Calculated properties

Task: estimate the HSE result for a sheet of ZrSn$_{3}$S$_{8}$.
Answer: EA 5.64 eV

Task: estimate the rev-vdW-DF2 result for a sheet of GaS (-1.5% biaxial strain in its plane).
Answer: EA 3.69 eV

Q: What does AM05 give for a sheet of ScSnSbS$_{4}$ (remark: doubtful)?
A: The EA is 4.25 eV.

Task: estimate the PBE+D3(BJ) result for a sheet of Sb$_{2}$Te$_{3}$.
Answer: EA 4.00 eV

Q: What does GGA-PBE give for a sheet of Cr$_{2}$IBr$_{5}$ (both in-plane lattice constants changed by +1%) (remark: doubtful)?
A: The EA is 4.50 eV.

Q: What does GGA-PBE give for a sheet of MoSeTe?
A: The EA is 3.75 eV.

Q: What does rev-vdW-DF2 give for a sheet of GaSe?
A: The EA is 4.02 eV.

Task: estimate the GGA-PBEsol result for a sheet of MnBr$_{2}$ (both in-plane lattice constants changed by +0.5%).
Answer: EA 4.46 eV

Task: estimate the HSE06@PBE result for a sheet of AlSe.
Answer: EA 3.20 eV

Task: estimate the GGA-PBEsol result for a sheet of SnPtSe$_{4}$ (both in-plane lattice constants changed by +2%).
Answer: EA 4.67 eV

Q: What does GGA-PBEsol give for a sheet of WTeSe (remark: doubtful)?
A: The EA is 3.20 eV.

Q: What does r²SCAN give for a sheet of Sc$_{2}$BiSbSe$_{4}$Te$_{2}$ (both in-plane lattice constants changed by -1%) (remark: doubtful)?
A: The EA is 3.13 eV.

Task: estimate the RPBE result for a sheet of GeSb2Se4 (remark: doubtful).
Answer: EA 4.59 eV

Task: estimate the PBE+SOC result for a sheet of Zr$_{2}$S$_{3}$Se (in the unit cell of Sn$_{2}$S$_{3}$Se).
Answer: EA 5.25 eV

Task: estimate the DFT-LDA result for a sheet of Al4N3Cl3 (on the lattice of Ga4N3Cl3) (remark: doubtful).
Answer: EA 3.75 eV

Q: What does r²SCAN give for a sheet of SnSSe?
A: The EA is 5.67 eV.

Task: estimate the GGA-PBEsol result for a sheet of Zn$_{2}$PCl (in the unit cell of Zn$_{2}$PBr) (remark: doubtful).
Answer: EA 4.20 eV

Task: estimate the GGA-PBE result for a sheet of BSb (+2.4% biaxial strain in its plane).
Answer: EA 4.23 eV

Task: estimate the HSE06@PBE result for a sheet of Mo$_{2}$S$_{3}$Se (uniaxial strain of +1.5% parallel to the shortest primitive vector) (remark: doubtful).
Answer: EA 3.67 eV

Q: What does PW91 give for a sheet of CoCl2 (-1.5% uniaxial strain along a shortest lattice vector)?
A: The EA is 6.06 eV.

Q: What does r²SCAN give for a sheet of BiGe2SbS5 (remark: doubtful)?
A: The EA is 4.85 eV.

Task: estimate the r²SCAN+rVV10 result for a sheet of H$_{2}$FeO$_{2}$ (both in-plane lattice constants changed by +0.5%).
Answer: EA 1.13 eV

Task: estimate the HSE06@PBE result for a sheet of Bi$_{3}$Sb$_{3}$SeS$_{2}$Te$_{6}$ (both in-plane lattice constants changed by +0.8%) (remark: doubtful).
Answer: EA 3.92 eV

Q: What does HSE06@PBE give for a sheet of In3GaTe4?
A: The EA is 3.87 eV.

Task: estimate the PBE+D3(BJ) result for a sheet of GeSSe (both in-plane lattice constants changed by +1.5%) (remark: doubtful).
Answer: EA 5.94 eV

Q: What does GGA-PBEsol give for a sheet of In$_{6}$Se$_{5}$S (uniaxial strain of +1% parallel to the shortest primitive vector) (remark: doubtful)?
A: The EA is 4.45 eV.

Q: What does r²SCAN give for a sheet of TiZrS$_{2}$Se$_{2}$?
A: The EA is 5.65 eV.

Task: estimate the r²SCAN+rVV10 result for a sheet of Mg$_{2}$SnBr$_{6}$ (both in-plane lattice constants changed by -0.8%).
Answer: EA 3.25 eV

Task: estimate the GGA-PBEsol result for a sheet of Sn$_{3}$GeSSe$_{7}$ (both in-plane lattice constants changed by -1%) (remark: doubtful).
Answer: EA 5.39 eV

Q: What does MS2 give for a sheet of WMoO$_{6}$ (remark: doubtful)?
A: The EA is 7.91 eV.

Task: estimate the HSE result for a sheet of Sn2S3Se (+6% uniaxial strain along a shortest lattice vector).
Answer: EA 5.38 eV

Task: estimate the r²SCAN result for a sheet of GaP.
Answer: EA 3.75 eV